Calculated properties

Cr4Ga (I4/m) by SevenNet-l3i5 (machine-learned potential) -> second-order elastic constant C$_{44}$ 34.33 GPa, ν$_{H}$ 0.397, longitudinal wave speed c$_{L}$ in a polycrystal 5.436 km s⁻¹, polycrystalline shear wave velocity 2.252 km s⁻¹, θ$_{D}$ from the mean sound velocity 328.4 K
TiCoGe (P63mc), (10-10) surface, 13.7 Å film by DFT (LDA) -> WF 4.7 eV
Pt1 S6 Sn1 V1 (Cm) by DFT-PBEsol -> density of electronic states g(E) within roughly 0.4 eV on either side of the Fermi level 0.434 states/eV per atom, spin polarization around the Fermi energy 70.26 %, max. atomic spin moment m$_{s}$ 1.432 μB
WMoGe4 (Cmmm), (010) surface, 8.2 Å film by DFT (LDA) -> density of electronic states g(E) within roughly 0.2 eV on either side of the Fermi level 0.778 states/eV per atom
Sr2Bi2O2Te3 (C2/m) by DFT-r2SCAN -> shortest interatomic contact 2.118 angstrom
Co3 Cu1 (P$\bar{6}$m2) by HISS -> density of electronic states g(E) within roughly 0.4 eV on either side of the Fermi level 0.355 states/eV per atom, spin polarization around the Fermi energy -38.96 %, max. atomic spin moment m$_{s}$ 2.152 μB
Ge1 Sb1 Te3 (R3m), sheet, 1-layer slab by DFT-r2SCAN (remark: doubtful) -> density of electronic states g(E) within roughly 0.2 eV on either side of the Fermi level 0.428 states/eV per atom
In1 Sb1 Te3 (Pnma), sheet, 1-layer slab by r2SCAN+D3(BJ) -> cleavage energy E$_{cl}$ 0.3 J/m2
Hf3 K4 S8 Ti1 (R$\bar{3}$m) by PET-MAD-S 1.6 (machine-learned potential) -> formation energy -1.7 eV/atom
Au1 P1 Sr1 (P$\bar{6}$m2) by DFT-HSE06 -> density of electronic states g(E) within roughly 0.4 eV on either side of the Fermi level 0.119 states/eV per atom
(110) Cs2 H2 S4 Th1 surface (P$\bar{1}$), 13.1 Å thick film by HSE12s -> CBM depth below vacuum 1.9 eV
(110) Au4 Ta1 surface (I4/mmm), 6.2 Å thick film by DFT-HSE06 -> WF 4.7 eV
(001) Cu4 Pd4 Pt1 surface (I4/mmm), 3.7 Å thick film by DFT-r2SCAN -> nearest-neighbor distance averaged over all atoms 2.526 angstrom, slab thickness between the outermost nuclei 1.846 angstrom, shortest interatomic contact 2.454 angstrom
(100) Hf1 Nb1 Pd1 surface (P4/nmm), 8.5 Å thick film by DFT-HSE06 -> WF 3.5 eV
CrGaAl2 (I4/mmm), Co substituting for Cr, 1 in 8 by DFT-PBEsol -> substitutional energy 0.1 eV
Mo1 S4 V1, sheet by HISS -> WF 6.2 eV
Au1 In5 La1 (P4/mmm), Al$_{In}$ (12-fold site), on 1 of 20 sublattice sites by DFT-r2SCAN -> cell length a 4.829 angstrom, cell length c 7.619 angstrom, doped-site bond distance d$_{avg}$, averaged over the 12 nearest neighbours 3.298 angstrom, change in cell volume per atom -0.990 %
(11$\bar{2}$0) Bi1 K2 Rb1 surface (P$\bar{6}$m2), 15.4 Å thick film by DFT-HSE06 -> calculated energy gap 0.2 eV
As3 Ga5 In3 P5 (Pmm2), neutral Va$_{In}$ (next to 2 As and 2 P), 32-atom simulation cell, with respect to the elemental phases by DFT-PBEsol -> E$_{form}$ 2.1 eV
Cu1 Ga1 Mn1 (P$\bar{6}$2m) by mBEEF -> magnetic moment per atom 1.2 μB/atom
Al3 Ga1 P2 Sb2 (Cm) by DFT-HSE06 -> conduction-band effective mass 0.23 m_e
(11$\bar{2}$0) C1 Ge1 Si3 surface (R$\bar{3}$m), 3.6 Å thick film by DFT (LDA) (remark: doubtful: it includes the strain energy of another functional's geometry) -> γ$_{surf}$ 1.0 J/m2
C1 Mn1 O3 (P2/c) by PBEsol+U (remark: not the ground state) -> max. atomic spin moment m$_{s}$ 4.661 μB [lab value: C1 Mn1 O3 (calcite, R-3c): ordered moment = 5 μB (for Mn)]
(110) O4 Ti1 V1 surface (Pmc2$_{1}$), 10.4 Å thick film by DFT-r2SCAN -> CBM depth below vacuum 5.4 eV